Computed values

monoclinic C₃HClTe₃ in P2₁/c, monoclinic, at 4 GPa | HSE06+D3(BJ) | calculated smallest direct gap 1.357 eV